Within rev-vdW-DF2, the reaction Mo((CH3)3CN)2Cl2* → Mo((CH3)3CN)Cl2* + (CH3)3CN* on Mo(110) precovered with 14.3 Zn per nm² (1.75 nm² surface supercell) (remark: this method missed its lab check on clean surfaces' barriers; an adsorbed state may be short-lived; the barrier may be far too high, as the top wasn't joined to the reactant; no saddle, as the path falls straight to the products) is found to have an energy barrier of the proposed pathway from the adsorbed reactant of 1.16 eV.